First-principles data

ordered Ge0.25Si0.75O2 (C2, no. 5) by GW (G₀W₀@PBE) -> calculated energy band gap 8.1 eV
hafnium tungsten oxide (HfWO5) (I4mm, no. 107), at a pressure of 3 GPa by PW91 -> calculated energy band gap 1.6 eV